## Ga6P3As2Sb in No. 8, Sn atom occupying an As lattice site (site 2 of 2), on 1 of 6 sublattice sites
DFT (r2SCAN) results
remark: doubtful
substitution energy: 1.79 eV

## BaAu12 in No. 12, In atom occupying an Au lattice site (site 2 of 3), on 1 of 24 sublattice sites
hybrid DFT (HSE06) results
substitution energy: -0.49 eV

## Cu3FeSe4 in No. 215, Cr atom occupying a Fe lattice site, on 1 of 4 sublattice sites
DFT (PBEsol) results
substitution energy: -0.74 eV

## Ti2WMoC3 in No. 1, Cr atom occupying a Ti lattice site (site 2 of 2), on 1 of 8 sublattice sites
DFT (r2SCAN) results
substitution energy: 2.67 eV

## SrNi2Zn3 in No. 191, Pt atom occupying a Ni lattice site, on 1 of 12 sublattice sites
hybrid DFT (HSE06) results
substitution energy: -1.45 eV

## WNi6Ga in P4/mmm, Al substituting for Ga, 1 in 4
hybrid DFT (HSE06) results
substitution energy: -0.50 eV

## In2SiO5 in P-1, Ga substituting for In (site 4 of 4), 1 in 8
SevenNet-0 (machine-learned potential) results
substitution energy: -0.44 eV

## cubic BN, Ga atom occupying a B lattice site, on 1 of 27 sublattice sites
r2SCAN+D3(BJ) results
remark: doubtful: it includes the strain energy of another functional's geometry
substitution energy: 4.85 eV